First-principles data

We ran HSE06 on the point defect Ta_Hf in m-hafnium(IV) oxide (net magnetization 0 μB (q = +1), 1 μB (q = 0)) (remark: such energies were too low in their lab check) and found that its vertical optical emission energy, conduction band to defect, charge +1 before capture is 0.30 eV and its optical ionization energy (vertical) for electron detrapping from charge 0 is 2.03 eV.

We ran HSE06 on the point defect Sb_Si in beta-trisilicon tetranitride (overall spin moment 1 μB when the defect charge is 0, 0 μB when it is -1, metastable arrangement when it is -1) (remark: one charge is never the lowest (negative U); such energies were too low in their lab check) and found that its vertical optical emission energy, conduction band to defect, charge 0 before capture is 1.01 eV, its optical ionization energy (vertical) for electron detrapping from charge -1 is 3.29 eV, its vertical optical emission energy, defect to valence band, charge -1 before capture is 2.47 eV and its vertical photoionization energy for hole emission from charge state 0 is 4.76 eV.

We ran HISS on the point defect Ni_i in 4H-carborundum in P63mc (overall spin moment 2 μB when the defect charge is +2, 1 μB when it is +1, metastable arrangement when it is +1) (remark: such values missed their lab check) and found that its vertical optical emission energy, conduction band to defect, charge +2 before capture is 2.47 eV, its optical ionization energy (vertical) for electron detrapping from charge +1 is 3.61 eV, its vertical optical emission energy, defect to valence band, charge +1 before capture is 0.07 eV and its vertical photoionization energy for hole emission from charge state +2 is 1.21 eV.

When the point defect Zn_i in diamond-cubic germanium (net magnetization 1 μB (q = +1), 0 μB (q = 0)) is calculated with r²SCAN (remark: such energies were too low in their lab check), the vertical optical emission energy, conduction band to defect, charge +1 before capture is 0.25 eV, the optical ionization energy (vertical) for electron detrapping from charge 0 is 0.27 eV, the vertical optical emission energy, defect to valence band, charge 0 before capture is 0.18 eV and the vertical photoionization energy for hole emission from charge state +1 is 0.20 eV.

When the point defect Ir_Al in corundum (aluminum(III) oxide) (net magnetization 3 μB (q = +3), 2 μB (q = +2)) is calculated with HSE06 (remark: such energies were too low in their lab check), the vertical optical emission energy, conduction band to defect, charge +3 before capture is 6.92 eV and the vertical photoionization energy for hole emission from charge state +3 is 1.19 eV.

When K on Ga's site in wurtzite GaN in P63mc (net spin 1 μB at charge -1 and 0 μB at charge -2) is calculated with r²SCAN (remark: such energies were too low in their lab check), the vertical optical emission energy, conduction band to defect, charge -1 before capture is 0.67 eV, the optical ionization energy (vertical) for electron detrapping from charge -2 is 1.56 eV, the vertical optical emission energy, defect to valence band, charge -2 before capture is 0.80 eV and the vertical photoionization energy for hole emission from charge state -1 is 1.70 eV.

We ran HSE06 on the point defect Os_Zr in baddeleyite (zirconium(IV) oxide) (net magnetization 2 μB (q = 0), 1 μB (q = -1)) (remark: the host also self-traps holes; such energies were too low in their lab check) and found that its vertical optical emission energy, defect to valence band, charge -1 before capture is 2.72 eV and its vertical photoionization energy for hole emission from charge state 0 is 4.39 eV.

We ran r²SCAN on a vacancy of O in beta-Ga2O3 in C2/m (on the O site with 3 Ga neighbours at a mean 1.91 Å, net spin 1 μB at charge +1 and 0 μB at charge 0, in a metastable form at charge 0) (remark: one charge is never the lowest (negative U); such energies were too low in their lab check) and found that its vertical optical emission energy, conduction band to defect, charge +1 before capture is 0.06 eV and its optical ionization energy (vertical) for electron detrapping from charge 0 is 2.39 eV.

When interstitial Cu in α-quartz SiO2 in P3221 (net spin 1 μB at charge +2 and 0 μB at charge +1, in a metastable form at charge +1) is calculated with HSE06 (remark: such energies were too low in their lab check), the vertical optical emission energy, conduction band to defect, charge +2 before capture is 5.10 eV, the optical ionization energy (vertical) for electron detrapping from charge +1 is 7.63 eV, the vertical optical emission energy, defect to valence band, charge +1 before capture is 0.20 eV and the vertical photoionization energy for hole emission from charge state +2 is 2.72 eV.

When the point defect Y_i in elemental silicon-I (net magnetization 0 μB (q = +3), 1 μB (q = +2)) is calculated with r²SCAN (remark: such energies were too low in their lab check), the vertical optical emission energy, conduction band to defect, charge +3 before capture is 0.71 eV and the vertical photoionization energy for hole emission from charge state +3 is 0.06 eV.

We ran HISS on the point defect Ga_C in cubic diamond (carbon) (net magnetization 1 μB (q = 0), 0 μB (q = -1)) (remark: such values missed their lab check) and found that its vertical optical emission energy, conduction band to defect, charge 0 before capture is 4.51 eV, its optical ionization energy (vertical) for electron detrapping from charge -1 is 5.08 eV, its vertical optical emission energy, defect to valence band, charge -1 before capture is 0.93 eV and its vertical photoionization energy for hole emission from charge state 0 is 1.51 eV.

We ran r²SCAN on a nearest-neighbor V_Al–Y_Al pair in 2H-aluminium nitride (overall spin moment 2 μB when the defect charge is +1, 3 μB when it is 0, metastable arrangement when it is 0) (remark: the same atoms are lower as another defect; a lower electronic state was found; such energies were too low in their lab check) and found that its vertical optical emission energy, conduction band to defect, charge +1 before capture is 1.06 eV, its optical ionization energy (vertical) for electron detrapping from charge 0 is 3.39 eV, its vertical optical emission energy, defect to valence band, charge 0 before capture is 1.51 eV and its vertical photoionization energy for hole emission from charge state +1 is 3.84 eV.